a-InGaZnO4 obtained at a quenching rate of 270 K ps⁻¹, In atom (neighbours O at 2.06, 2.15, 2.15, 2.15 and 2.23 Å; nearest metal Zn at 3.01 Å; 2.72 Å from the defect) at interstitial H (charge 0; as H on metal; nearest metals Zn at 1.8 Å, In at 2.1 Å, In at 2.7 Å, Ga at 3.2 Å and In at 3.5 Å) by r2SCAN meta-GGA (remark: a learned potential made the glass; the structure isn't a minimum in HSE06; this method's Ga and In couplings were 30 to 70% too small in two measured radicals; the isotropic part lacks core polarization; this form is never the stable one in HSE06) -> ¹¹⁵In isotropic hyperfine coupling constant -58.4 MHz, principal value of A(¹¹⁵In) with the smallest magnitude -56.9 MHz, middle eigenvalue of the In-115 hyperfine matrix (ordered by magnitude) -57.8 MHz, principal hyperfine parameter A_ii of ¹¹⁵In (largest in magnitude) -60.6 MHz